DFT results

We ran r²SCAN on interstitial H in alpha-quartz GeO2 [P3121] (net spin 1 μB at charge 0 and 0 μB at charge -1) (remark: one charge is never the lowest (negative U)) and found that its offset ΔQ of the potential energy curve minima for charge states 0 and -1 is 9.28 amu^½ Å and its maximum displacement of any atom between the q = 0 and q = -1 geometries is 0.86 Å.

We ran HISS on osmium replacing aluminum in AlN (total spin moment of 2 μB in the -1 charge state and 3 μB in the -2 charge state) and found that its offset ΔQ of the potential energy curve minima for charge states -1 and -2 is 8.34 amu^½ Å and its maximum displacement of any atom between the q = -1 and q = -2 geometries is 0.55 Å.

When silver replacing aluminum in alpha-Al<sub>2</sub>O<sub>3</sub> [#167] (total spin moment of 1 μB in the -1 charge state and 0 μB in the -2 charge state) is calculated with DD-r2SCAN, the offset ΔQ of the potential energy curve minima for charge states -1 and -2 is 3.90 amu^½ Å and the maximum displacement of any atom between the q = -1 and q = -2 geometries is 0.34 Å.

When scandium replacing tin in rutile SnO<sub>2</sub> [#136] (total spin moment of 1 μB in the 0 charge state and 0 μB in the -1 charge state) is calculated with HISS, the offset ΔQ of the potential energy curve minima for charge states 0 and -1 is 3.24 amu^½ Å and the maximum displacement of any atom between the q = 0 and q = -1 geometries is 0.18 Å.

When Ca on Hf's site next to a vacancy of O in monoclinic HfO2 [P21/c] (on the O site with 3 Hf neighbours at a mean 2.08 Å, net spin 0 μB at charge 0 and 1 μB at charge -1, in a metastable form at charge -1) is calculated with HSE, the offset ΔQ of the potential energy curve minima for charge states 0 and -1 is 3.50 amu^½ Å and the maximum displacement of any atom between the q = 0 and q = -1 geometries is 0.31 Å.

We ran HSE on magnesium replacing zinc neighboring a zinc-on-gallium antisite defect in InGaZnO<sub>4</sub> [#10] (ordered cations, spin moment of 1 μB in the 0 charge state and 0 μB in the -1 charge state) and found that its offset ΔQ of the potential energy curve minima for charge states 0 and -1 is 2.61 amu^½ Å and its maximum displacement of any atom between the q = 0 and q = -1 geometries is 0.14 Å.

We ran HSE on oxygen vacancy near the a-HfO<sub>2</sub>/a-Al<sub>2</sub>O<sub>3</sub> interface (at a depth of 3.0 Å in amorphous HfO<sub>2</sub> from interface 1, 3-fold coordinated by Hf) (remark: one site in one model; not converged with the cell's size; a lower structure may be missing; this method missed its lab check; includes rebonding) and found that its total mass-weighted displacement, +2/0 is 27.9 amu^½ Å.

When chlorine replacing carbon neighboring the carbon self-interstitial in 4H-SiC (hexagonal C site, spin moment 1 μB in charge state 0 and 0 μB in charge state -1) is calculated with HSE (remark: it has rearranged away from the named sites), the offset ΔQ of the potential energy curve minima for charge states 0 and -1 is 0.81 amu^½ Å and the maximum displacement of any atom between the q = 0 and q = -1 geometries is 0.07 Å.

We ran HISS on carbon replacing oxygen neighboring lithium at an interstitial site in α-quartz SiO<sub>2</sub> [#154] (net magnetization 2 μB (q = +1), 1 μB (q = 0), metastable geometry for q = 0) (remark: the pair isn't bound at some charges) and found that its offset ΔQ of the potential energy curve minima for charge states +1 and 0 is 1.86 amu^½ Å and its maximum displacement of any atom between the q = +1 and q = 0 geometries is 0.23 Å.

When Fe on Ga's site next to interstitial H in wurtzite GaN [P63mc] (net spin 5 μB at charge +1 and 4 μB at charge 0, in a metastable form at charge 0) is calculated with HSE, the offset ΔQ of the potential energy curve minima for charge states +1 and 0 is 2.89 amu^½ Å and the maximum displacement of any atom between the q = +1 and q = 0 geometries is 0.30 Å.

We ran HSE on In on Hf's site near the interface of amorphous HfO2 on amorphous In3GaZn2O8 (0.0 Å into the amorphous In3GaZn2O8 from interface 1, at a site bonded to 6 O) (remark: one site in one model; a metastable level; the glass itself may hold the carrier; involves a charge at which the stack's own anions bond to each other; this method missed its lab check; includes rebonding) and found that its total mass-weighted displacement, +1/0 is 5.4 amu^½ Å.

We ran HSE on zinc replacing gallium neighboring hydrogen at an interstitial site in beta-Ga<sub>2</sub>O<sub>3</sub> [#12] (Ga site surrounded by 4 O atoms averaging 1.84 Å away, m<sub>tot</sub>(q = +1) = 1 μB, m<sub>tot</sub>(q = 0) = 0 μB) and found that its offset ΔQ of the potential energy curve minima for charge states +1 and 0 is 2.43 amu^½ Å and its maximum displacement of any atom between the q = +1 and q = 0 geometries is 0.24 Å.

We ran r²SCAN on gold replacing zirconium in monoclinic ZrO<sub>2</sub> (total spin moment of 0 μB in the +1 charge state and 1 μB in the 0 charge state) (remark: one charge is never the lowest (negative U)) and found that its offset ΔQ of the potential energy curve minima for charge states +1 and 0 is 3.75 amu^½ Å and its maximum displacement of any atom between the q = +1 and q = 0 geometries is 0.65 Å.

When an As vacancy near the interface of pseudomorphic Al0.25Ga0.75As on GaAs(001) (0.7 Å into the GaAs from interface 1, at a site bonded to 4 Ga) is calculated with HSE (remark: one site in one model; this method missed its lab check; includes rebonding), the total mass-weighted displacement, +1/-1 is 14.3 amu^½ Å.

When a C vacancy near the interface of SiO2 on 4H-SiC(1-100) (0.2 Å into the 4H-SiC from interface 1, at a site bonded to 1 O + 3 Si) is calculated with HSE (remark: one site in one model; one charge is only metastable; the defect moves or rebonds away from this site; its rebonding leaves an atom further out short of a bond; not converged with the cell's size; this method missed its lab check; includes rebonding), the total mass-weighted displacement, 0/-2 is 4.1 amu^½ Å.

When an As vacancy near the interface of pseudomorphic In<sub>0.5</sub>Ga<sub>0.5</sub>As on InP(001) (3.7 angstroms inside the In<sub>0.5</sub>Ga<sub>0.5</sub>As from interface 1, at a site with 2 Ga and 2 In bonds) is calculated with HSE (remark: one site in one model; one charge is only metastable; the defect moves or rebonds away from this site; not converged with the cell's size; this method missed its lab check; includes rebonding), the total mass-weighted displacement, -1/-3 is 12.7 amu^½ Å.

We ran HISS on tellurium replacing oxygen in bixbyite In<sub>2</sub>O<sub>3</sub> (total spin moment of 1 μB in the +5 charge state and 0 μB in the +4 charge state) (remark: one charge is never the lowest (negative U); it has rearranged away from the named sites; an unsure charge correction) and found that its offset ΔQ of the potential energy curve minima for charge states +5 and +4 is 3.26 amu^½ Å and its maximum displacement of any atom between the q = +5 and q = +4 geometries is 0.22 Å.

When oxygen replacing nitrogen neighboring a nitrogen vacancy defect in beta-Si<sub>3</sub>N<sub>4</sub> (N sites: CN = 3 to Si, d<sub>avg</sub> = 1.73 Å, and CN = 3 to Si, d<sub>avg</sub> = 1.74 Å, M = 0 μB (q = -2), 1 μB (q = -3)) is calculated with HSE, the offset ΔQ of the potential energy curve minima for charge states -2 and -3 is 2.44 amu^½ Å and the maximum displacement of any atom between the q = -2 and q = -3 geometries is 0.28 Å.

When sulfur at a substitutional site neighboring hydrogen at an interstitial site in C [#227] (total spin moment of 1 μB in the 0 charge state and 0 μB in the -1 charge state) is calculated with HISS, the offset ΔQ of the potential energy curve minima for charge states 0 and -1 is 0.81 amu^½ Å and the maximum displacement of any atom between the q = 0 and q = -1 geometries is 0.12 Å.

We ran HSE on interstitial H near the Al<sub>2</sub>O<sub>3</sub>/In<sub>0.5</sub>Ga<sub>0.5</sub>As(110) interface (8.0 Å into the In0.5Ga0.5As from interface 2, the lower (110) face of In0.5Ga0.5As against Al2O3, bonded to 1 As at charge +1, bonded to 1 Ga at charge -1) (remark: one site in one model; one charge is only metastable; its depth differs with its charge; this method missed its lab check; includes rebonding) and found that its total mass-weighted displacement, +1/-1 is 11.5 amu^½ Å.

We ran HSE on O_i near the a-Al<sub>2</sub>O<sub>3</sub>/a-SiO<sub>2</sub> interface (0.5 Å from interface 2 on the a-Al<sub>2</sub>O<sub>3</sub> side, q = +1: 1 O + 1 Si neighbours, q = -2: 1 Al + 1 Si neighbours) (remark: one site in one model; the defect moves or rebonds away from this site; this method missed its lab check; includes rebonding) and found that its total mass-weighted displacement, 0/-1 is 4.7 amu^½ Å.

When an interstitial O atom near the interface of a SiO<sub>2</sub> layer on Si(110) (5.7 Å into amorphous SiO<sub>2</sub> from interface 2, bonded to 1 H + 1 O at charge 0 and to 1 H + 1 Si at charge -2) is calculated with HSE (remark: one site in one model; the defect moves or rebonds away from this site; not converged with the cell's size; this method missed its lab check; includes rebonding), the total mass-weighted displacement, 0/-2 is 10.5 amu^½ Å.

We ran DD-r2SCAN on nitrogen replacing oxygen in cubic Sc<sub>2</sub>O<sub>3</sub> (net magnetization 1 μB (q = +4), 2 μB (q = +3), metastable geometry for q = +4) (remark: may be a broken-symmetry spin state; one charge is never the lowest (negative U); an unsure charge correction) and found that its offset ΔQ of the potential energy curve minima for charge states +4 and +3 is 2.19 amu^½ Å and its maximum displacement of any atom between the q = +4 and q = +3 geometries is 0.23 Å.

We ran HSE on missing O atom near the interface of an Al<sub>2</sub>SiO<sub>5</sub> film on GaN(0001) (depth 2.6 Å in a-Al<sub>2</sub>SiO<sub>5</sub> from interface 1 with the Ga face (0001) of GaN, site with 2 Si neighbours) (remark: one site in one model; a nearby site is lower; a lower state of another sort isn't counted; includes a wider rearrangement of the stack; not converged with the cell's size; a lower structure may be missing; this method missed its lab check; includes rebonding) and found that its total mass-weighted displacement, +2/0 is 18.0 amu^½ Å.